TiNiSi₂ [Pmm2], zinc substituting for silicon (site 1 of 2), substitution level 1/16 / PBEsol (remark: doubtful: it includes the strain energy of another functional's geometry) / substitution energy 0.2 eV
6R-calcium disilicide [R3̄m], arsenic substituting for silicon (site 1 of 2), substitution level 1/16 / PET-OMat-S (machine-learned potential) / substitution energy 0.2 eV
nickel monoaluminide [R3̄m], cadmium substituting for aluminum, substitution level 1/16 / PET-OMAD-S (machine-learned potential) / substitution energy 1.4 eV
Li5GaN2Te [P4/mmm], As substituting for Te, 1 in 4 / PBEsol / substitution energy 1.1 eV
stishovite (SiO2) [P42/mnm], Al substituting for Si, 1 in 8 / MACE-MPA-0 (machine-learned potential) / substitution energy 0.5 eV
HfZrH4 [Imma], Nb substituting for Zr (site 2 of 2), 1 in 4 / MACE-MPA-0 (machine-learned potential) (remark: doubtful: it relaxed to a cell whose proportions differ from the given one's by over 8%) / substitution energy 1.1 eV
GeBiSbTe₄ [R3m], selenium substituting for tellurium (next to 3 Bi), substitution level 1/16 / PET-MAD-S 1.6 (machine-learned potential) (remark: doubtful: it includes the strain energy of another functional's geometry) / substitution energy -0.2 eV
Ge₃Si₃N₈ [Pm], carbon substituting for nitrogen (site 3 of 8), substitution level 1/16 / LDA / substitution energy 3.6 eV
WTiTe4 [P-6m2], Sb substituting for Te (next to 3 W), 1 in 16 / LDA (remark: doubtful: it includes the strain energy of another functional's geometry) / substitution energy 1.1 eV
La₅Pb₃ [P6₃/mcm], potassium substituting for lanthanum (8-fold site), substitution level 1/20 / MACE-MPA-0 (machine-learned potential) / substitution energy 1.2 eV
GaAlN₂ [P1], carbon substituting for nitrogen (site 3 of 6), substitution level 1/12 / WC (remark: doubtful: it includes the strain energy of another functional's geometry) / substitution energy 5.0 eV
In₄PN₃ [P4̄3m], tellurium substituting for phosphorus, substitution level 1/4 / PET-OMat-S (machine-learned potential) / substitution energy 0.7 eV
Ga3Al3P4Sb2 [Pmm2], Sn substituting for Sb (next to 4 Ga), 1 in 4 / PET-MAD-S 1.6 (machine-learned potential) / substitution energy 0.9 eV
LuScSi₂O₇ [C2], nitrogen substituting for oxygen (site 1 of 4), substitution level 1/21 / MACE-MPA-0 (machine-learned potential) / substitution energy 4.9 eV
InGaN₂ [P4̄m2], lead substituting for indium, (001) biaxial strain ε_∥ = -0.5% (ordered-cell indexing), 1 of 8 sublattice sites / PBEsol / substitution energy 2.1 eV
BiRuO₃ [R3c], cadmium substituting for bismuth, substitution level 1/6 / PBEsol / substitution energy 0.1 eV